LDA gives a neutral native carbon interstitial in TiWAlC (space group P-3m1) (simulation box of 32 atoms) a largest shift of a host atom of 0.195 Å.